Formula, Symmetry, Functional, Remark, Maximum zone-center phonon frequency (no LO-TO splitting) [cm⁻¹]
NaSbF₆, "P312, No. 149", r2SCAN meta-GGA, without LO-TO splitting, 648
BiSn3Se4Br, Cm, r²SCAN+rVV10, without LO-TO splitting, 167
K₂SnF₆, "P4₂/mnm, No. 136", r2SCAN meta-GGA, without LO-TO splitting, 585
Pb₂SnIF₅, "Cm, No. 8", r2SCAN meta-GGA, without LO-TO splitting, 372